{"compound": "hexagonal gallium(III) nitride", "system": "boron dopant on a gallium site next to a fluorine dopant on a nitrogen site, charge +1, spin 1/2, about C1 symmetry, nucleus: Ga with 3 N at 1.91 to 1.92 Å and 1 F at 1.97 Å, 3.33 Å from the atom with the most spin", "method": "r2SCAN on HSE06 geometries", "remark": "this charge is never the stable one; the isotropic part lacks core polarization; in a test radical the isotropic part was over 25% off the all-electron value", "isotropic ⁶⁹Ga hyperfine coupling a [MHz]": 101, "axial ⁶⁹Ga hyperfine coupling b (A∥ = a + 2b) [MHz]": 8.48}
{"compound": "beta-gallia", "space_group": "C2/m, #12", "system": "carbon dopant on an oxygen site next to a germanium dopant on a gallium site, charge 0, spin 1/2, on the Ga site with 4 O at a mean 1.84 Å and the O site with 3 Ga at a mean 1.87 Å, about C1 symmetry, nucleus: Ga with 1 C at 1.93 Å and 5 O at 1.97 to 2.20 Å, 1.93 Å from the atom with the most spin", "method": "PBEsol on HSE06 geometries", "remark": "the isotropic part lacks core polarization", "isotropic ⁶⁹Ga hyperfine coupling a [MHz]": -171, "axial ⁶⁹Ga hyperfine coupling b (A∥ = a + 2b) [MHz]": 4.30}
{"compound": "cubic gallium(III) arsenide", "system": "tungsten interstitial defect, charge +2, spin 1, about C3v symmetry, nucleus: Ga with 4 As at 2.44 to 2.50 Å, 4.69 Å from the atom with the most spin, mean of 3 alike", "method": "HSE06", "remark": "the isotropic part lacks core polarization", "isotropic ⁶⁹Ga hyperfine coupling a [MHz]": -8.91, "axial ⁶⁹Ga hyperfine coupling b (A∥ = a + 2b) [MHz]": -0.50}